{"compound": "C10H9Br4N3Pt", "space_group": "P21/m", "method": "r2SCAN+rVV10 shifted to the HSE06 gap", "refractive index in the long-wavelength limit": 2.13, "optical permittivity ε_opt": 4.53, "index of refraction at 589 nm": 2.40, "long-wavelength birefringence": 0.322, "birefringence at 589 nm": 0.741, "energy at which direct absorption first reaches 1 per micrometre [eV]": 2.08}
{"compound": "NaLiTeF₆", "space_group": "P4₂nm, No. 102", "method": "DFT (r2SCAN)", "energy above the hull (EAH) [meV/atom]": 104, "cohesive energy of the solid [eV per atom]": 3.69, "ρ_calc [g/cm3]": 3.72, "spin-orbit-corrected formation energy per atom [eV per atom]": -2.550}